{"compound": "GdCrAs30Te16Se32", "space_group": "Cm", "method": "r2SCAN+rVV10", "D_calc [g cm⁻³]": 5.61, "signed distance to the hull of all other phases (positive above) [meV atom⁻¹]": 18, "cohesive energy of the solid [eV atom⁻¹]": 2.99}
{"compound": "CeHf2N4", "space_group": "No. 63", "method": "DFT (r2SCAN)", "D_calc [g cm⁻³]": 10.19, "cohesive energy of the solid [eV atom⁻¹]": 6.95, "N(EF) [per eV per atom]": 0.013}